Simulation summary

- BeSiAsP (Cc, #9), Be vacancy (VBe): the study of a defect (r2SCAN, against HSE06's band edges) E_f(defect) at EF = (EV + EC)/2 for the most favorable chemical potentials 2.19 eV
- K4BaTa6Si4O26 (Amm2, #38), Ta-site Zr (ZrTa): the study of a defect (r2SCAN, against HSE06's band edges, with one trapped carrier's self-interaction removed) E_f(defect) at EF = (EV + EC)/2 for the most favorable chemical potentials 0.38 eV